Computed values

When As$_{N}^{0}$ in orthorhombic Mn$_{2}$CaNAs [Cmcm] (30-atom cell) is calculated with PBEsol+DMFT, the maximum long-time d-shell magnetic moment in the paramagnetic phase is 4.348 μ_B and the instantaneous d-shell moment (maximum over sites) is 4.425 μ_B. We ran r²SCAN on monoclinic Fe$_{2}$Y$_{2}$CSi$_{2}$ [C2/m] and found that its DOS within ~0.4 eV of E$_{F}$ is 0.439 states/eV per atom.